DFT results

Q: What does TASK give for Sr8In2P (P-1)?
A: The density of electronic states g(E) within roughly 0.4 eV on either side of the Fermi level is 0.626 states/eV per atom.

Q: What does DFT-PBEsol give for a neutral vacancy on the arsenic sublattice (VAs) (site 1 of 2) in La4BiAs2Te (P2/m, No. 10) (32-atom cell)?
A: The density of electronic states g(E) within roughly 0.4 eV on either side of the Fermi level is 0.445 states/eV per atom.